Calculated properties

Calculations on an O atom (neighbours Zn at 1.85 Å (which has 3 O), Ga at 1.90 Å (5 O), Ga at 1.95 Å (4 O); 3.53 Å from the defect) at an O vacancy (charge 0; the missing O was bonded to 1 In, 1 Ga and 1 Zn; nearest metals Ga at 1.5 Å, In at 1.9 Å, Zn at 3.0 Å, Zn at 3.4 Å and Zn at 3.7 Å) in low-density amorphous InGaZnO4 (5.24 g/cm³) (broadened by 1 eV, energy scale aligned to the experimental peak of ZnO) with r2SCAN with a full core hole (remark: not checked against measurements; a learned potential made the glass) yield a maximum cross-section σ_max of the 1st of 3 O K-edge absorption peaks of 1.10 Mb, an O K-edge XANES peak height (absolute cross section, 2nd of 3 peaks) of 0.76 Mb and a σ_peak (O K-edge XAS, peak 3 of 3) of 0.45 Mb.